First-principles data

## amorphous InGaZnO4 with 6.9 OH per nm², band of the symmetric Si-Cl stretch of Cl bonded to Si (the 2nd highest in wavenumber of 3 such; one mode per cell) at the reacting site before the step O-Si(SiCl3)Cl2* + H2O → O-Si(SiCl3)Cl(OH)* + HCl (earlier: Si2Cl6 binds at O-H and loses Cl as HCl; SiCl3 = trichlorosilyl), 1.2 nm² cell
r²SCAN+rVV10 results
remark: one small patch, and a learned potential made the glass
mean length of the stretching bonds: 2.056 Å
Cartesian force constant between the bond's two atoms (along the bond): 13.9 eV/Å²

## Q³ α-cristobalite SiO2(101) surface (4.9 SiOH nm⁻²), band of the O-H stretch of OH bonded to Hf (the higher in wavenumber of 2 such; one mode per cell) at the reacting site before the step O-HfCl(OH)2* + H2O → O-Hf(OH)3* + HCl (earlier: HfCl4 binds at O-H and loses Cl as HCl, then H2O replaces the grafted group's Cl with OH, releasing HCl (twice)), 1.6 nm² cell
DFT (PBEsol) results
mean length of the stretching bonds: 0.969 Å

## β-Si3N4(0001) with 6.0 OH and 6.0 NH per nm², band of the antisymmetric C-H stretch of CH3 bonded to Si (6 modes per cell) at the reacting site after the step O-H* + SiMe3(NMe2) → O-SiMe3* + HNMe2, 1.5 nm² cell
r²SCAN+rVV10 results
remark: the product may have lower forms
mean length of the stretching bonds: 1.095 Å
Cartesian force constant between the bond's two atoms (along the bond): 30.0 eV/Å²

## Ru(0001), with a quarter layer of O in hcp hollows (2×2), band of the antisymmetric C-H stretch of CH3 bonded to N (the higher in wavenumber of 2 such; one mode per cell) at the reacting site after the step SiMe3(NMe2) → SiMe3* + NMe2*, 1.0 nm² cell
r²SCAN+rVV10 results
remark: the product may have lower forms
mean length of the stretching bonds: 1.092 Å
Cartesian force constant between the bond's two atoms (along the bond): 29.8 eV/Å²

## (10-10) face of AlN whose topmost Al atoms each carry one NH2 and whose topmost N atoms each carry one H, band of the C-C stretch of CH3 bonded to C (mixed with the rock of CH3 bonded to C; the higher in wavenumber of 2 such; 2 modes per cell) at the reacting site after the step N-H* + Hf(NEtMe)4 → N-Hf(NEtMe)3* + HNEtMe, 0.9 nm² cell
DFT (PBEsol) results
remark: the product may have lower forms
mean length of the stretching bonds: 1.527 Å

## Ir(111) with no preadsorbed species, band of the symmetric C-H stretch of CH3 bonded to Al and Ir (one mode per cell) at the reacting site before the step Cl* + AlMe2* → AlMe2Cl (earlier: AlMe2Cl monomer dissociates at its bond to Cl), 1.0 nm² cell
rev-vdW-DF2 results
mean length of the stretching bonds: 1.108 Å

## hydroxylated monoclinic HfO2(-111), with 2.3 terminal OH and 2.3 bridging OH per nm², band of the C-H stretch of CH3 bonded to C (the higher in wavenumber of 2 such; one mode per cell) at the reacting site after the step O-H* + AlEt3 → O-AlEt2* + C2H6, 1.3 nm² cell
DFT (PBEsol) results
remark: the product may have lower forms
mean length of the stretching bonds: 1.105 Å

## otherwise H-covered Si(110), band of the Ge-H stretch of GeH3 bonded to Si (4 modes per cell) at the reacting site after the step Ge2H6(g) → GeH3* + GeH3* (at two top atoms that face each other across a trough (bare Si and bare Si)), 1.3 nm² cell
DFT (PBEsol) results
remark: the product may have lower forms
mean length of the stretching bonds: 1.538 Å

## Mo(110) with no preadsorbed species, band of the symmetric Mo-C stretch of CH3 bonded to three Mo (one mode per cell) at the reacting site after the step OMe* → O* + CH3* (earlier: OMe is adsorbed alone), 1.1 nm² cell
rev-vdW-DF2 results
remark: the product may have lower forms
mean length of the stretching bonds: 2.357 Å

## hydroxylated h-La2O3(0001) (10.0 OH nm⁻²), band of the Hf-O stretch of OH bonded to Hf and La (one mode per cell) at the reacting site after the step O-HfCl3* + H2O → O-HfCl2(OH)* + HCl (earlier: HfCl4 binds at O-H and loses Cl as HCl), 1.2 nm² cell
rev-vdW-DF2 results
remark: one of several forms of this termination; the product may have lower forms
mean length of the stretching bonds: 2.064 Å